[r²SCAN] hexagonal Ti3Si (No. 194): ΔHf = -0.47 eV atom⁻¹
[r²SCAN] monoclinic Li2Zr7N10 (No. 12): ΔHf = -1.65 eV atom⁻¹
[r2SCAN+rVV10] trigonal copper tantalum telluride (No. 156): ΔHf = -0.10 eV atom⁻¹
[r2SCAN+rVV10] hexagonal NaLi9Pt7As4 (No. 174): ΔHf = -0.52 eV atom⁻¹